Calculations on Sr2BiAs2 (space group P4/mbm) with r2SCAN+rVV10 yield a real part of the relative permittivity at 633 nm of -6.2 and an ε_2 at 633 nm of 14. With r2SCAN+rVV10 shifted to the HSE06 gap, we obtain for Ra3PbSe4 (space group Cmmm) a photon energy at which the direct absorption coefficient reaches 1 μm⁻¹ of 2.89 eV, a computed offset of the absorption onset above the band gap of 0.09 eV, a photon energy at which the direct absorption coefficient reaches 10 μm⁻¹ of 3.20 eV, an optical absorption coefficient for vertical transitions at a wavelength of 589 nm of 0.00 per μm and a limiting efficiency of a 0.5-micrometre-thick solar cell based on the direct absorption spectrum of 5.7 %.